Crystal & Space group & Method & Number of electrons in occupied 3p states per Cl atom & DOS-weighted average of E − E_VBM over occupied Cl 3p states [eV] \\
\hline
Nb3SI4Cl3 & P3m1 & r2SCAN+rVV10 & 5.2 & -4.65 \\